Computed values

With DFT (r2SCAN), we obtain for HfMnP [Pnma, #62] a mean Bader basin volume (Hf) of 13.2 Å³, a mean Bader basin volume (Mn) of 11.9 Å³ and a mean Bader basin volume (P) of 17.9 Å³.

Calculations on Ba$_8$Mn$_8$O$_{21}$ [Pm, #6] with r2SCAN+U yield a mean Bader basin volume (Ba) of 22.9 Å³, a mean Bader basin volume (Mn) of 8.8 Å³ and a mean Bader basin volume (O) of 13.0 Å³.